Computed values

Task: estimate the r2SCAN meta-GGA result for the PtFe₃(321) surface (Pm-3n).
Answer: surface formation energy 2.3 J m-2

Q: What does r²SCAN (on a learned potential's structures, which DFT didn't relax again where its forces were small, with any size correction from that potential's own relaxations) give for BeZnO₂ (P4₁2₁2) (ion: O, by: vacancy, directions: 3)?
A: The migration barrier E_m for 3D O diffusion by the vacancy mechanism is 1.19 eV.

Task: estimate the r2SCAN meta-GGA result for Sn₂RuSc₃LaSr (P4mm) (remark: the magnetic order is undecided).
Answer: net spin moment 0.1 μB/atom

Q: What does r2SCAN meta-GGA give for In₂AsSe (P4/mmm)?
A: The net spin moment is 0.0 μB/atom.

Q: What does r2SCAN meta-GGA give for Na2ZrO3 (C2/c)?
A: The E_f is -2.8 eV/atom.

Task: estimate the r2SCAN meta-GGA result for Zr₄RhTe₈ (P-3m1).
Answer: bulk modulus B_0 49 GPa

Q: What does r²SCAN+U give for Zn2Mn6Sb16O33 (P1)?
A: The E_f is -1.6 eV/atom.

Task: estimate the r2SCAN meta-GGA result for ordered W₀.₅Mo₀.₅O₃ (P-6).
Answer: net spin moment 0.0 μB/atom

Task: estimate the HSE06 hybrid DFT result for Pb₂SbF₇ (Fmm2).
Answer: calculated energy gap 5.8 eV

Q: What does r2SCAN meta-GGA give for Nb₆Zr₁₂Hf₈CaN₂₇ (Fm-3m)?
A: The E_f is -1.7 eV/atom.

Task: estimate the the study of doping limits (r²SCAN, against HSE06's band edges) result for Al₃Ga₂InAs₆ (P31m).
Answer: p-type dopability limit above the valence band edge -0.71 eV and n-type doping limit below the conduction band minimum -0.32 eV

Task: estimate the r2SCAN meta-GGA result for the LaB₂C(01-12) surface (R-3m).
Answer: electron work function 2.9 eV